Rh(cyclo[CCH2CH2CHCHCH2CH2CH]) adsorbed on Rh(100) by rev-vdW-DF2 => shortest Rh-Rh bond length at the adsorbate/surface interface 2.52 angstrom, nearest surface Rh distance from adsorbate C 2.05 angstrom, nearest surface Rh distance from adsorbate H 1.83 angstrom, longest intra-adsorbate Rh-C bond length 2.19 angstrom, longest C–C bond in the adsorbed species 1.56 angstrom, C–H bond length in the adsorbate 1.20 angstrom